When the homogeneous gas reaction in which Mo(C$_6$H$_6$)(CO)$_2$ oxidatively adds NH$_3$ to afford MoH(C$_6$H$_6$)(NH$_2$)(CO)$_2$ is calculated with ωB97M-V//ωB97X-D3(BJ) (remark: this method missed its lab check on activation energies), the activation enthalpy at 298 K relative to the separated reactants on the singlet surface is 43.0 kJ/mol.
We ran CCSD(T)//ωB97X-D3(BJ) on the homogeneous gas reaction in which IrCl(CO)$_3$ oxidatively adds NH$_3$ to afford IrH(NH$_2$)Cl(CO)$_3$ (remark: the same calculation in ωB97M-V missed its lab check on activation energies; its basis overbinds saddles with such heavy atoms, so the barrier is probably too low) and found that its activation enthalpy at 298 K relative to the separated reactants on the singlet surface is 166.2 kJ/mol.
We ran ωB97M(2)//PBE0-D3(BJ) on the gas-phase reaction Y(NMe2)3 + NH3 → Y(NH2)(NMe2)2 + HNMe2 (remark: not checked against measurements; the saddle lies below the separated products; the reactants first form a complex; the barrier from the reactants' complex may be much higher) and found that its ΔH^‡ at 298 K for one step, referenced to isolated reactants is -55.3 kJ/mol.
When the gas-phase reaction Ni(acac)2 → Ni(acac)(CH3) + CH3C(O)CHCO (acac: acetylacetonate) is calculated with optB88-vdW//PBE0-D3(BJ) (remark: the same calculation in ωB97M-V missed its lab check on main-group barriers; the saddle lies below the separated products; a ground state's spin is unsure; a bond opens before this saddle, over an unknown barrier; the products need a change of spin), the single-step activation enthalpy at 298 K is 160.8 kJ/mol.